DFT results

- BaMg2Bi2 (space group P-3m1, no. 164): r²SCAN+rVV10 valence-band separation Ev1 − Ev2 0.00 eV
- Cs2KAlBi2 (space group Ibam): r²SCAN+rVV10 valence-band separation Ev1 − Ev2 0.08 eV
- BeGa2S4 (space group I-4): r2SCAN valence-band separation Ev1 − Ev2 0.00 eV
- Rb4GaBr7 (space group C2, no. 5): r²SCAN+rVV10 valence-band separation Ev1 − Ev2 0.18 eV
- YPdScSe3 (space group Cmcm, no. 63): r2SCAN valence-band separation Ev1 − Ev2 0.12 eV
- TbCuW2O8 (space group P-1, no. 2): r2SCAN valence-band separation Ev1 − Ev2 0.00 eV
- Hg2GeSiP4 (space group I-4, no. 82): r2SCAN valence-band separation Ev1 − Ev2 0.16 eV
- NASICON-type NaSn2(PO4)3 (space group R-3, no. 148): r2SCAN valence-band separation Ev1 − Ev2 0.00 eV
- Li2Cd(CO3)2 (space group R-3): r²SCAN+rVV10 valence-band separation Ev1 − Ev2 0.14 eV
- tantalum pentoxide (space group C2/m, no. 12): r2SCAN valence-band separation Ev1 − Ev2 0.07 eV
- Ca3SiO5 (space group P63mc): r2SCAN valence-band separation Ev1 − Ev2 1.22 eV
- CaLaPS (space group R3m, no. 160): r²SCAN+rVV10 valence-band separation Ev1 − Ev2 0.00 eV